Computed values

compound, space group, theory, average Cs Bader charge [e], average K Bader charge [e], average Mn Bader charge [e], average Cl Bader charge [e]
CsK₂MnCl₅, I4/mcm, r2SCAN+U+rVV10, 0.86, 0.86, 1.38, -0.79